{"formula": "trigonal NaBaGaF6", "sg": "P312", "case": "neutral hydrogen interstitial, 27-atom host supercell", "xc": "HLE17", "total spin magnetic moment of the cell [Bohr magnetons]": 1}
{"formula": "triclinic Sn3PO4F3", "sg": "P1", "case": "sulfur replacing oxygen (1-fold site), 1-in-12 replacement", "xc": "HSE06 hybrid DFT", "substitution energy [eV]": 2.89}
{"formula": "rhombohedral MgZn4S4Te(11-20)", "sg": "R3m", "case": "thickness t = 5.9 Å", "xc": "r2SCAN meta-GGA", "electron affinity (EA) [eV]": 3.15}
{"formula": "Ag3ICl2Br6", "sg": "C2/m", "xc": "PBEsol+D3", "me* [m_e]": 0.22}
{"formula": "tetragonal Sc2S(100)", "sg": "P4/nmm", "case": "thickness t = 10.8 Å", "xc": "GGA-PBEsol", "γ_surf [J m-2]": 1.27}
{"formula": "ScBr3", "case": "O substituting for Br in a sheet, 1 in 24", "xc": "GGA-PBEsol", "WF [eV]": 7.21}
{"formula": "trigonal Zr3MoAl2N2(11-20)", "sg": "P3m1", "case": "thickness t = 4.8 Å", "xc": "DFT-LDA", "calculated electronic band gap [eV]": 0.00}
{"formula": "Ru7Ir5", "sg": "P3m1", "case": "Co substituting for Ru (site 4 of 7), 14.3% Co", "xc": "optB88-vdW", "average DOS within approximately ±0.4 eV of the Fermi level [states/eV per atom]": 0.992, "electron spin polarization in an energy window around EF [%]": 0.25, "total spin magnetic moment of the cell [Bohr magnetons]": 1.102, "largest single-site spin moment (m_max) [Bohr magnetons]": 1.108}